First-principles data

[DFT-HSE06] an O vacancy near the interface of amorphous Al2O3 on amorphous InGa3Zn2O8, 1.2 Å into the amorphous Al2O3 from interface 2, at a site bonded to 3 Al (remark: one site in one model; one charge is only metastable; a nearby site is lower; a lower state of another sort isn't counted; not converged with the cell's size; a lower structure may be missing; this method missed its lab check): defect level (+2/0) above E_V of a-InGa3Zn2O8 = 4.20 eV, CTL (+2/0) depth below the a-InGa3Zn2O8 CBM = -1.34 eV, defect level (+2/0) above E_V of a-Al2O3 = 3.85 eV, CTL (+2/0) depth below the a-Al2O3 CBM = 1.59 eV
[TASK] O vacancy plus added H and F near the interface between amorphous HfO2 and the amorphous InGa3Zn2O8 beneath it, within non-crystalline InGa3Zn2O8, 0.7 Å from interface no. 1 (remark: one site in one model; one charge is only metastable; the glass itself may hold the carrier; the passivant doesn't stay bonded at the defect; the same calculation in HSE06 missed its lab check): defect level (+2/+1) above E_V of a-InGa3Zn2O8 = 3.52 eV